Within TASK, missing O atom near the interface of amorphous ZrO2 with amorphous Al2O3 (d_int = 0.1 Å (in a-Al2O3, from interface #1)) (remark: one site in one model; one charge is only metastable; the glass itself may hold the carrier; the defect moves or rebonds away from this site; a nearby site is lower; a lower state of another sort isn't counted; the same calculation in HSE06 missed its lab check) is found to have an ε(+1/0) − E_VBM, a-ZrO2 of 5.38 eV.